Co2Be in I4/mmm, (001) surface / r²SCAN / surface energy: 2.33 J/m^2